DFT results

Task: estimate the r²SCAN+U+rVV10 result for I4 Mn1 Nb1 (P$\bar{3}$m1).
Answer: theoretical density 5.41 g/cc

Task: estimate the r2SCAN meta-GGA result for NiPt3O6 (Cmmm).
Answer: theoretical density 11.03 g/cc, formation energy ΔE$_{cp}$ relative to the most competing phases 13 meV/atom and atomization energy per atom 4.61 eV/atom

Task: estimate the r2SCAN meta-GGA result for B2 Ru1 Ta2 (P4/mbm).
Answer: theoretical density 13.68 g/cc, formation energy ΔE$_{cp}$ relative to the most competing phases 38 meV/atom, atomization energy per atom 7.64 eV/atom and electronic density of states at the Fermi level N(E$_{F}$) 0.35 per eV per atom

Q: What does r²SCAN+rVV10 give for Bi1 I2 Lu1 O2 (P4mm)?
A: The theoretical density is 7.82 g/cc, the formation energy ΔE$_{cp}$ relative to the most competing phases is 62 meV/atom and the atomization energy per atom is 4.60 eV/atom.

Q: What does r2SCAN meta-GGA give for 3R-YCuO$_{2}$?
A: The theoretical density is 5.00 g/cc and the atomization energy per atom is 6.02 eV/atom.

Q: What does r2SCAN meta-GGA give for Fe2 Ge2 Np1 (C2/m)?
A: The theoretical density is 9.52 g/cc, the formation energy ΔE$_{cp}$ relative to the most competing phases is -16 meV/atom, the atomization energy per atom is 4.64 eV/atom and the electronic density of states at the Fermi level N(E$_{F}$) is 0.51 per eV per atom.

Task: estimate the r2SCAN meta-GGA result for O5 Pb1 Sr1 W1 (C2/m).
Answer: theoretical density 6.76 g/cc, formation energy ΔE$_{cp}$ relative to the most competing phases 91 meV/atom and atomization energy per atom 5.74 eV/atom

Task: estimate the r²SCAN+D4 result for demicheleite-(Cl) (bismuth sulfochloride) (Pnma).
Answer: theoretical density 5.87 g/cc and formation energy ΔE$_{cp}$ relative to the most competing phases -36 meV/atom
Measurements on BiSCl (Pnma) find a density of 6.04 g/cm³ (298 K, X-ray).

Task: estimate the r2SCAN meta-GGA result for Mg1 O4 Tl1 V1 (R3).
Answer: theoretical density 4.52 g/cc and atomization energy per atom 5.19 eV/atom

Task: estimate the r2SCAN meta-GGA result for Na2Si3TeO10 (P-1).
Answer: theoretical density 4.11 g/cc, formation energy ΔE$_{cp}$ relative to the most competing phases 32 meV/atom and atomization energy per atom 5.28 eV/atom

Q: What does r²SCAN+rVV10 give for CrGeTe$_{3}$ (chromium germanium telluride) (R$\bar{3}$)?
A: The theoretical density is 5.95 g/cc, the formation energy ΔE$_{cp}$ relative to the most competing phases is -54 meV/atom and the atomization energy per atom is 3.37 eV/atom.
As measured, it has a density of 6.091 g/cm³ (trigonal, 293 K, calculated from X-ray cell).

Q: What does r2SCAN meta-GGA give for RbWF7 (R3)?
A: The theoretical density is 4.31 g/cc and the atomization energy per atom is 4.63 eV/atom.

Q: What does r2SCAN meta-GGA give for MoSi2N4 (P63/mmc)?
A: The theoretical density is 4.73 g/cc, the formation energy ΔE$_{cp}$ relative to the most competing phases is -58 meV/atom and the atomization energy per atom is 5.97 eV/atom.

Q: What does r²SCAN+rVV10 give for La1 Sb1 Th1 (P4/nmm)?
A: The theoretical density is 8.46 g/cc, the atomization energy per atom is 5.34 eV/atom and the electronic density of states at the Fermi level N(E$_{F}$) is 1.025 per eV per atom.

Q: What does r2SCAN meta-GGA give for AgSH (silver hydrosulfide) (Aem2)?
A: The theoretical density is 4.07 g/cc, the formation energy ΔE$_{cp}$ relative to the most competing phases is 4 meV/atom and the atomization energy per atom is 2.86 eV/atom.

Q: What does GGA-PBE give for As1 Ir1 Th1 (Pnma) (spin-paired calculation)?
A: The theoretical density is 12.97 g/cc, the atomization energy per atom is 6.59 eV/atom and the electronic density of states at the Fermi level N(E$_{F}$) is 0.24 per eV per atom.